According to r2SCAN meta-GGA, hexagonal InLaO3 (P63/mmc, hexagonal) (uniaxial ε_[11-20] = -3%, ε_⊥ = 0) has an energy relative to the unstrained cell of 9.706 meV/atom and a uniaxial stress, positive in tension of -6.747 GPa.
At the vdW-DF3-opt1 level, monoclinic ordered Ga0.4Al0.6As (Cm, monoclinic) (under uniaxial strain of -2.4% in the [100] direction) shows an energy relative to the unstrained cell of 5.276 meV/atom and a uniaxial stress, positive in tension of -2.983 GPa.
According to DFT (PBEsol), trigonal Zn2HgCdSe4 (P3m1, trigonal) (shear strain of +4.5% between the [11-20] and [1-100] directions) has an energy relative to the unstrained cell of 2.846 meV/atom and a shear stress of 0.792 GPa.
According to Stillinger-Weber (force field), CdS (P42/mnm) (-1.2% uniaxial strain along [110]) has an energy relative to the unstrained cell of 1.386 meV/atom and a uniaxial stress, positive in tension of -1.370 GPa.
According to r2SCAN+rVV10, SnSb2Te4 (R-3m) (-1.5% uniaxial strain along [1-100], other dimensions held) has an energy relative to the unstrained cell of 1.826 meV/atom and a uniaxial stress, positive in tension of -1.217 GPa.
At the r2SCAN+D3(BJ) level, PtS2 (R-3m) (-1.2% biaxial strain in the (0001) plane) shows an energy relative to the unstrained cell of 3.911 meV/atom and a mean in-plane stress, positive in tension of -2.719 GPa.
At the SevenNet-0 (machine-learned potential) level, monoclinic Nb2NaKO6 (Pm, monoclinic) ((001) in-plane biaxial strain of -2.25%, no out-of-plane cell relaxation) (remark: doubtful) shows an energy relative to the unstrained cell of 12.45 meV/atom and a mean in-plane stress, positive in tension of -6.935 GPa.
At the r2SCAN meta-GGA level, monoclinic NaK2H2F (Cm, monoclinic) ((001) plane strained biaxially by -1.2%) shows an energy relative to the unstrained cell of 0.831 meV/atom and a mean in-plane stress, positive in tension of -0.616 GPa.